At the r2SCAN level, CuRh2W (Pmmm, #47) shows an electron-phonon interaction constant lambda of 0.442 and an electronic MFP λe (T = 300 K) of 8.257 nm.